Computed values

compound, symmetry, system, theory, result
ordered Cd0.5Hg0.5Te, "P2_1/c, monoclinic", "two-dimensional (2D) nanosheet, 2L", GAM, ionization energy 5.20 eV
Ni2CuIn2, P3m1, -, GGA-PBEsol, B_0 123 GPa
zirconium carbosulfide MAX phase, -, "neutral Zr vacancy, 32-atom supercell, referenced to the pure elements", r²SCAN, defect formation enthalpy ΔH_f 4.49 eV
(11-20) WRuB4 surface, "P-6m2, hexagonal", d_slab = 8.7 Å, PBEsol+DMFT, highest long-lived on-site d-electron moment in the paramagnetic (PM) phase 0.082 μB; largest instantaneous d-shell magnetic moment 1.537 μB; quasiparticle mass renormalization 1.052